Calculated properties

| compound | space group | method | remark | alloy formation enthalpy from the I4/mmm parent compounds Cs$_3$H$_2$F and Na$_3$H$_2$F [meV atom⁻¹] |
|---|---|---|---|---|
| Cs3Na3H4F2 | Amm2 | PBEsol | doubtful: the cell and its end members may not have kept one structure | 119.0 |